Simulation summary

ωB97M-V//r²SCAN+rVV10 run on H-terminated Si(001)-(2×1) with nonrebonded SB steps, reaction SiHCl(g) + H* → SiH2Cl* (insertion in a surface bond) at a surface Si atom at a step's edge, surface cell area 4.73 nm² (remark: not checked against measurements) finished: activation energy with respect to the adsorbed reactant = 0.28 eV, saddle-point energy relative to the separated reactants = -0.35 eV, ΔE‡_rev = 1.81 eV